Computed values

Formula & Space group & System & Method & Remark & Result \\
\hline
MnNiGa & I4mm & - & GGA-PBEsol & - & mean density of states in a window of roughly ±0.2 eV centred on E$_F$ 0.718 states/eV per atom; mean carrier speed at the Fermi energy 3.040 10⁵ m/s; spin polarization near E$_F$ -11.70 %; Hill-averaged shear modulus G$_H$ 68.59 GPa; VRH Young's modulus 179.5 GPa; second-order elastic constant C$_{11}$ 238.2 GPa \\
LaY$_3$Sb$_2$Se$_2$ & Pm & -1.5% biaxial strain in the (100) plane & DFT-LDA & - & mean density of states in a window of roughly ±0.2 eV centred on E$_F$ 0.427 states/eV per atom \\
BaZnGa2Ge & I-4m2 & - & DFT-LDA & - & mean density of states in a window of roughly ±0.2 eV centred on E$_F$ 0.322 states/eV per atom \\
GaAlPN & Pmm2 & - & BLYP & - & mean density of states in a window of roughly ±0.2 eV centred on E$_F$ 0.044 states/eV per atom \\
CaPtGe & P6$_3$/mmc & - & r2SCAN meta-GGA & - & mean density of states in a window of roughly ±0.2 eV centred on E$_F$ 0.527 states/eV per atom; directionally averaged bare plasma frequency 5.675 eV; in-plane Drude plasma frequency 6.157 eV; unscreened plasma frequency along c 4.561 eV; ⟨ρλ⟩ (orientational average) 11.62 10⁻¹⁶ Ω m²; basal-plane resistivity scaling figure of merit (ρ$_{0λ}$) 10.56 10⁻¹⁶ Ω m² \\
L12 Pt$_3$Sn & - & -0.5% biaxial strain in the (111) plane & rMS-RPBEl & - & mean density of states in a window of roughly ±0.2 eV centred on E$_F$ 0.309 states/eV per atom; mean carrier speed at the Fermi energy 3.231 10⁵ m/s; energy relative to the unstrained structure 0.949 meV atom⁻¹; mean in-plane normal stress in the tension-positive convention -1.773 GPa \\
MoPt$_3$ & Pm$\bar{3}$m & - & LAK & - & mean density of states in a window of roughly ±0.2 eV centred on E$_F$ 0.737 states/eV per atom; mean carrier speed at the Fermi energy 3.995 10⁵ m/s; spin polarization near E$_F$ 62.26 %; largest atomic spin magnetic moment 1.917 Bohr magnetons \\
Zr2Se & P63/mmc & +1.5% biaxial strain in the (11-20) plane & TM & - & mean density of states in a window of roughly ±0.2 eV centred on E$_F$ 0.555 states/eV per atom; energy relative to the unstrained structure 6.520 meV atom⁻¹; mean in-plane normal stress in the tension-positive convention 3.228 GPa \\
Rh$_5$Ge$_3$ & Cmmm & on the lattice of Rh5Sn3 & r²SCAN+SOC & - & mean density of states in a window of roughly ±0.2 eV centred on E$_F$ 0.494 states/eV per atom \\
HfNbSnS$_6$ & R3 & - & vdW-DF3-opt1 & - & mean density of states in a window of roughly ±0.2 eV centred on E$_F$ 0.236 states/eV per atom \\
TiPt$_2$S$_2$Se$_4$ & P3m1 & - & r²SCAN+D3(BJ) & - & mean density of states in a window of roughly ±0.2 eV centred on E$_F$ 0.211 states/eV per atom \\
Ti2Li & I4/mmm & - & GGA-PBEsol & - & mean density of states in a window of roughly ±0.2 eV centred on E$_F$ 0.776 states/eV per atom; mean carrier speed at the Fermi energy 3.015 10⁵ m/s \\
GaY$_4$PS$_2$ & P2/m, no. 10 & - & HSE06 hybrid DFT & - & mean density of states in a window of roughly ±0.2 eV centred on E$_F$ 0.180 states/eV per atom \\
MgMn$_2$P$_2$ & P$\bar{3}$m1 & - & DFT-LDA & - & mean density of states in a window of roughly ±0.2 eV centred on E$_F$ 0.661 states/eV per atom; spin polarization near E$_F$ -39.24 %; largest atomic spin magnetic moment 1.213 Bohr magnetons \\
D022 Pd$_3$In & - & - & GGA-PBEsol & - & mean density of states in a window of roughly ±0.2 eV centred on E$_F$ 0.433 states/eV per atom; mean carrier speed at the Fermi energy 6.090 10⁵ m/s; directionally averaged bare plasma frequency 5.673 eV; in-plane Drude plasma frequency 5.338 eV; unscreened plasma frequency along c 6.291 eV; ⟨ρλ⟩ (orientational average) 11.27 10⁻¹⁶ Ω m² \\
Sc$_2$PN & R$\bar{3}$m & - & GGA-PBEsol & - & mean density of states in a window of roughly ±0.2 eV centred on E$_F$ 0.204 states/eV per atom; mean carrier speed at the Fermi energy 5.967 10⁵ m/s; directionally averaged bare plasma frequency 3.693 eV; in-plane Drude plasma frequency 4.100 eV; unscreened plasma frequency along c 2.700 eV; ⟨ρλ⟩ (orientational average) 23.04 10⁻¹⁶ Ω m² \\
Cs2NaCdF6 & Fm-3m & +1.2% biaxial strain in the (001) plane & GGA-PBEsol & - & mean density of states in a window of roughly ±0.2 eV centred on E$_F$ 0.861 states/eV per atom; energy relative to the unstrained structure 1.025 meV atom⁻¹; mean in-plane normal stress in the tension-positive convention 0.756 GPa \\
HfW$_2$S$_2$Se$_4$ & P3m1 & - & rVV10 & - & mean density of states in a window of roughly ±0.2 eV centred on E$_F$ 0.352 states/eV per atom; Hill-averaged shear modulus G$_H$ 28.12 GPa; VRH Young's modulus 69.25 GPa; second-order elastic constant C$_{11}$ 126.7 GPa; second-order elastic constant C$_{12}$ 18.33 GPa; second-order elastic constant C$_{13}$ 19.95 GPa \\
η-AuSn$_4$ & Ccce & -3% uniaxial strain along [100] & HSE06 hybrid DFT & - & mean density of states in a window of roughly ±0.2 eV centred on E$_F$ 0.367 states/eV per atom; stress along the uniaxial loading direction (positive for tension) -2.054 GPa \\
Cu6Zn2N & Fm-3m & - & r2SCAN meta-GGA & - & mean density of states in a window of roughly ±0.2 eV centred on E$_F$ 0.364 states/eV per atom \\
YPtAu$_2$ & I4/mmm & - & r2SCAN meta-GGA & - & mean density of states in a window of roughly ±0.2 eV centred on E$_F$ 0.341 states/eV per atom; mean carrier speed at the Fermi energy 6.669 10⁵ m/s; directionally averaged bare plasma frequency 5.034 eV; in-plane Drude plasma frequency 5.135 eV; unscreened plasma frequency along c 4.826 eV; ⟨ρλ⟩ (orientational average) 15.23 10⁻¹⁶ Ω m² \\
delta-tungsten mononitride & P$\bar{6}$m2 & +2% biaxial strain in the (10-10) plane, other dimensions held & r²SCAN+SOC & - & mean density of states in a window of roughly ±0.2 eV centred on E$_F$ 0.548 states/eV per atom; mean carrier speed at the Fermi energy 6.461 10⁵ m/s \\
VPdGa$_2$ & P4/mmm & on the lattice of VNiGa2 & r2SCAN meta-GGA & - & mean density of states in a window of roughly ±0.2 eV centred on E$_F$ 0.481 states/eV per atom; mean carrier speed at the Fermi energy 4.099 10⁵ m/s; directionally averaged bare plasma frequency 4.637 eV; in-plane Drude plasma frequency 4.162 eV; unscreened plasma frequency along c 5.464 eV; ⟨ρλ⟩ (orientational average) 11.11 10⁻¹⁶ Ω m² \\
Ti$_3$Sn & Pm$\bar{3}$n & - & MS2 & doubtful: the average over energy may be far from the value at the Fermi level itself, and can even change the other way & mean density of states in a window of roughly ±0.2 eV centred on E$_F$ 1.608 states/eV per atom \\
BaPt$_4$Zn & F$\bar{4}$3m & - & DFT-LDA & - & mean density of states in a window of roughly ±0.2 eV centred on E$_F$ 0.662 states/eV per atom \\
HfZrIn & P4/nmm & -3.6% biaxial strain in the (110) plane & HSE06 hybrid DFT & - & mean density of states in a window of roughly ±0.2 eV centred on E$_F$ 0.557 states/eV per atom; energy relative to the unstrained structure 47.16 meV atom⁻¹; mean in-plane normal stress in the tension-positive convention -9.855 GPa \\
SrAuSi & P$\bar{6}$m2 & - & rSCAN & - & mean density of states in a window of roughly ±0.2 eV centred on E$_F$ 0.497 states/eV per atom; mean carrier speed at the Fermi energy 5.950 10⁵ m/s \\
HfBe$_2$ & P6/mmm & - & vdW-DF3-opt2 & - & mean density of states in a window of roughly ±0.2 eV centred on E$_F$ 0.551 states/eV per atom; mean carrier speed at the Fermi energy 4.809 10⁵ m/s \\
Mg2Y2LuIn & P-3m1 & - & r2SCAN meta-GGA & - & mean density of states in a window of roughly ±0.2 eV centred on E$_F$ 0.717 states/eV per atom \\
NbVN$_2$ & P3m1 & - & MS-PBEl & - & mean density of states in a window of roughly ±0.2 eV centred on E$_F$ 0.427 states/eV per atom; mean carrier speed at the Fermi energy 2.872 10⁵ m/s \\
molybdenum(IV) selenide (MoSe$_2$) & P4$_2$/mnm & - & r2SCAN meta-GGA & - & mean density of states in a window of roughly ±0.2 eV centred on E$_F$ 0.672 states/eV per atom \\
BaPt4Cd & F-43m & -2% biaxial strain in the (001) plane & GGA-PBEsol & - & mean density of states in a window of roughly ±0.2 eV centred on E$_F$ 0.728 states/eV per atom; energy relative to the unstrained structure 10.04 meV atom⁻¹; mean in-plane normal stress in the tension-positive convention -4.415 GPa \\